PBEsol gives HfWAl in P-6m2 a density of 12.47 g/cm³, a mean distance to the nearest neighbour of 2.713 Å, a lattice constant a of 4.671 Å, a lattice constant c of 2.744 Å and a mean distance from the Hf site to its 11 nearest neighbours of 2.885 Å.
PBEsol+SOC predicts that Mg<sub>3</sub>Cd in Pm-3m (+1.6% uniaxial strain parallel to [001]) has a theoretical band gap of 0.00 eV.